DFT results

Within ωB97M-V/SMD//B3LYP-D4, the second intermediate in the aqueous cleavage of the Ge-Ge bond of GeHF2-GeH3 (a cluster model of germanium) by HF2⁻ (3 further explicit waters, etchant at 1 mol/L, associative path; at this point: adduct) is found to have a Ge-Ge Wiberg bond order (bond to the leaving group) of 0.90, an intrinsic atomic orbital charge on the central Ge of 1.18 e and an intrinsic atomic orbital charge on the leaving Ge of 0.21 e.
Within r2SCAN+rVV10, the band of the scissor of NH2 bonded to Si (7 modes per cell) at the reacting site before the step N-H* + MoF6 → N-MoF5* + HF on β-Si3N4(0001) with 6.0 NH2 and 6.0 NH per nm² (1.5 nm² cell) (remark: such values missed their lab check in r2SCAN+rVV10) is found to have a harmonic wavenumber of the band's lowest mode of 1521 cm-1, a harmonic wavenumber of the band's highest mode of 1538 cm-1, a harmonic wavenumber (as seen by a field normal to the surface) of 1538 cm-1 and a harmonic wavenumber (as seen by a field parallel to the surface) of 1523 cm-1.
Within r2SCAN-D4//ωB97X-D3(BJ), electron ionization of gaseous MoI with loss of a neutral iodine atom to leave Mo⁺ + 2e⁻ (remark: not checked against measurements; includes a large, rough spin-orbit shift) is found to have a thermochemical threshold energy at 0 K of 10.02 eV.
Within r2SCAN+rVV10, Ru_5/Gr (most stable 3D or vertical isomer) is found to have a shortest Ru-Ru distance within the cluster of 2.23 Å, a shortest distance to a surface C atom of 2.19 Å, a net Bader charge on the cluster of 0.75 e, a net Hirshfeld spin moment on the cluster of 0.1 μB and an adhesion energy against the free cluster frozen in this shape (positive if bound) of 2.87 eV.
AlH2I adsorbed on Al/Ir-terminated IrAl(110) was studied in rev-vdW-DF2 (remark: this method missed its lab check on binding energies; a bond is so stretched that an adsorbate may be little more than its pieces), where its harmonic free energy of adsorption at 10 Pa (200 °C) equals -2.37 eV, its harmonic free energy of adsorption at 10 Pa (300 °C) equals -2.12 eV and its harmonic free energy of adsorption at 10 Pa (400 °C) equals -1.86 eV.
Within BEEF-vdW on rev-vdW-DF2 geometries, an ordered monolayer of the thiol C11H22S (R-SH → RS* + ½ H2, R = undec-10-enyl) on bare Ru(0001) (5.29 molecules per nm², 1 per cell) (remark: this kind of calculation missed its lab check; such changes were mostly too negative) is found to have a change in work function on coating of -1.86 eV.
Within DFT (r2SCAN), an isolated [100] nanowire with a diameter of 0.65 nm, made of TiAl3 in I4/mmm, no. 139 (D022 structure, 8 atoms per repeat, as Al6Ti2) is found to have a share of the bulk's bonds lost in the ideal cut (bonds of up to 3.24 Å) of 44 % and a share of undercoordinated atoms in the ideal cut of 100 %.
Cleavage along the (110) plane of TiO2 in P42/mnm, no. 136 (rutile-type, interlayer spacing 0.71 Å at the cleavage plane, O as the top layer of each surface) was studied in HSE06 on r2SCAN geometries (remark: not checked against measurements; may depend on the slab's thickness), where its relaxed work of separation (both faces together, in the 1×1 cell) equals 1.324 J/m².
the gas-phase dissociative ionization e⁻ + Si(OMe)(OEt) → Si(OEt) + OCH3⁺ (rearranged) + 2 e⁻ was studied in B2GP-PLYP-D3(BJ)//ωB97X-D3(BJ) (remark: not checked against measurements), where its thermochemical threshold energy at 0 K equals 11.92 eV.
A Ga atom (bonded to 4 O at 1.83 to 1.86 Å) in melt-quenched amorphous InGaZnO4 (quench rate 3 K/ps) (pristine, quenched model 1) was studied in LAK on r2SCAN geometries (remark: such values missed their lab check; a learned potential made the glass), where its quadrupole coupling C_Q of ⁷¹Ga equals -17.1 MHz.
Within ωB97M-V/SMD//B3LYP-D4 with 12 explicit outer waters, the aqueous [Cu(C3H2O4)(H2O)3] complex (square pyramidal, doublet, ligand bound by 2 carboxyl O; ligand, in any protonation state: malonate) is found to have a total intrinsic atomic orbital charge on the outer waters of 0.05 e.
the transition state for Si(CH3)3(OCH3) + Si(NH2)(OSiH3)3 → Si(CH3)3(NHSi(OSiH3)3) + CH3OH in the gas phase (singlet path; second reactant: a molecular model of an amino group on oxide; surface modeled: silicon oxynitride) was studied in ωB97X-D3(BJ), where its H-O distance (forming bond) equals 2.04 Å and its H-O Mayer bond order (forming bond) equals 0.05.
HCl adsorbed on GaN(0001), with three Cl for every four top Ga atoms (coverage 0.95 per nm², intact) was studied in r2SCAN+rVV10 (remark: the slab has an unscreened polarization field), where its shortest hydrogen bond (Cl-H···Cl, from the adsorbate's H to the acceptor) equals 2.55 Å and its largest change in Cl-H bond length on adsorption equals 0.008 Å.
Within r2SCAN on r2SCAN+rVV10 geometries, a free-standing (011) film of 12 cation layers cut from polar orthorhombic (Pca21) Hf0.5Zr0.5O2 (polar axis c, Hf and Zr in alternate planes, with 3 H2O taken up on each face and 1 × (H⁺ taken off on the positive face and H⁺ added on the negative face) per 37 Å² cell) (remark: not checked against measurements; rough, as the bare film leaves this phase) is found to have an energy change from the bare film (per cell, taking up H2O, negative if favorable) of -7.761 eV.
Within r2SCAN+rVV10, the etch step (*O)3Si(OH) + HF(g) → (*O)3SiF + H2O(g) (HF replacing OH) on silanol-terminated alpha-cristobalite SiO2 (101) surface, 4.9 OH nm⁻², all single silanols (surface area of 1.63 nm² per cell) is found to have a zero-point correction to the activation barrier (from the adsorbed state) of -0.08 eV, a zero-point correction to the transition-state energy (relative to the separated reactants) of 0.01 eV, a zero-point correction to the adsorption energy before reaction of 0.09 eV and a zero-point correction to the reaction energy (from the separated reactants to the separated products) of 0.02 eV.
Within LAK on r2SCAN geometries, an O vacancy holding two H (charge +1; as H2; the missing O was bonded to 1 In, 2 Ga and 1 Zn; nearest metals Ga at 2.1 Å, Ga at 2.3 Å, In at 2.4 Å, Zn at 2.8 Å and Ga at 3.4 Å) in a-In–Ga–Zn–O with cation ratio In:Ga:Zn = 2:3:1 (remark: not checked against measurements; a learned potential made the glass; this form is never the stable one in HSE06) is found to have a standard deviation of the whole ESR pattern from In, Ga and H hyperfine splittings of 111.1 mT, a standard deviation of the whole ESR pattern from In, Ga and H hyperfine splittings (without the nucleus that adds most) of 42.1 mT and a participation ratio of the spin (as a share of a cell of about 170 atoms) of 0.032.
Within r2SCAN+rVV10, O vacancy near the amorphous Al2O3/amorphous InGa3Zn2O8 interface (1.2 Å into the amorphous Al2O3 from interface 1, total charge 0, reaction: the O vacancy + H2 → 2 H on its cations) (remark: one path at one site in one model; not checked against measurements) is found to have a forward barrier of 0.55 eV.
The reaction O-H* + Hf(NMe2)4 → O-Hf(NMe2)3* + HNMe2 (Hf(NMe2)4 = tetrakis(dimethylamido)hafnium) at a full inhibitor layer of trichloro(propyl)silane (bound by Si(nPr)Cl3 + H* → SiC3H7Cl2* + HCl; 2.5 per nm²), less one molecule per cell, on a-HfO2 slab with 6.7 surface OH per nm² (1.19 nm² supercell, gas pressure 10 Pa) was studied in transition-state theory on r2SCAN+rVV10 (remark: not checked against measurements; a surface atom is drawn up, over an unknown barrier; from a constrained structure, not a true saddle; one patch of a glass that a learned potential made; the top may be a constrained point on the way into the layer; with estimated vibrations), where its Arrhenius activation energy of the reaction from the adsorbed state (250 °C) equals 1.15 eV, its log10 of the prefactor of the reaction from the adsorbed state in s⁻¹ (250 °C) equals 9.9, its log10 of the rate constant of the reaction from the adsorbed state in s⁻¹ (250 °C) equals -1.1, its log10 of the reverse rate constant in s⁻¹ (250 °C) equals 2.8 and its log10 of the reaction probability per collision (250 °C) equals -12.1.
the gas-phase reaction SeCl2 + H2O → SeCl(OH) + HCl was studied in ωB97M(2)//PBE0-D3(BJ) (remark: not checked against measurements; the barrier from the reactants' complex may be much higher), where its activation enthalpy at 298 K (one step, from separated reactants) equals 86.2 kJ/mol.
Within r2SCAN on HSE06 geometries, an oxygen–vacancy defect pair (ON–VN) in 2H-AlN (charge -1, spin 1/2, about Cs symmetry, nucleus: Al with 3 N at 1.91 to 1.95 Å, 2.65 Å from the atom with the most spin, mean of 2 alike) is found to have a quadrupole coupling eQVzz/h of ²⁷Al of 5.44 MHz and a net spin on the atom (in its Voronoi cell) of 0.194 electrons.
Within CCSD(T)//ωB97X-D3(BJ), LaOCl → LaCl + O (gas phase) (remark: not checked against measurements; a ground state's spin is unsure) is found to have a bond dissociation energy at 0 K of 7.71 eV.
Within ωB97M-V/C-PCM//B3LYP-D4, the splitting of the Ta–N bond of TaO(OH)2-NHTaO(OH)2 (a molecular model of the oxidised surface of tantalum nitride) on reaction with HF in water (3 additional explicit H₂O, etchant at 1 mol L⁻¹, path starting with binding of the new group at the metal center) (remark: this method missed its lab check; the change with temperature is unreliable; B3LYP-D4 and ωB97M-V disagree, so the saddle may be misplaced; a lower path may exist; the metal has fewer neighbors than in many solids, so may react far more easily than its film; the metal may hold too few waters; ωB97M-V's barriers on metals are below measured ones; forms with a further bridge, which can be much lower, were left out) is found to have a log10 of the Eyring rate per bond in s⁻¹ (80 °C, 1 mol/L of etchant) of -12.6.
the reaction AlCpCl* → AlCl* + (Cp)* on Al/Rh-terminated RhAl(110) was studied in r2SCAN+rVV10//rev-vdW-DF2 (remark: the same calculation in rev-vdW-DF2 missed its lab check), where its activation barrier from the adsorbed reactant equals 0.36 eV.
Within scalar-relativistic CCSD(T), an isolated neutral Br–Pb atom pair (lowest potential curve found, separated-atom asymptote set to zero) (remark: not checked against measurements; lacks spin-orbit coupling, which matters here) is found to have an interaction energy (1.1 Å apart) of 164.1 eV, an interaction energy (1.2 Å apart) of 107.5 eV, an interaction energy (1.3 Å apart) of 71.30 eV, an interaction energy (1.4 Å apart) of 47.38 eV, an interaction energy (1.5 Å apart) of 31.20 eV and an interaction energy (1.6 Å apart) of 20.09 eV.